antiparallel bilayer of CdI2-type ZnCl2 in AbC CbA stacking, sites labeled bottom to top, uppercase for anions and lowercase for cations
functional: rev-vdW-DF2
remark: not checked against measurements
relative energy ΔE (reference: AbC AcB stacking): 45.85 meV per unit cell
perpendicular distance between facing atomic planes of neighbouring layers: 3.592 Å

zirconium disilicide (Cmcm, orthorhombic), copper impurity atoms dissolved, element-rich limits at μ$_{i}$ = μ$_{i}$(pure element) or where a vacancy formation energy reaches zero, other compounds neglected
functional: optB86b-vdW on r²SCAN geometries
remark: not checked against measurements
activation energy for interstitial diffusion at equilibrium under Zr-rich conditions, referenced to the most stable site: 3.81 eV
activation energy for interstitial diffusion at equilibrium under Si-rich conditions, referenced to the most stable site: 2.80 eV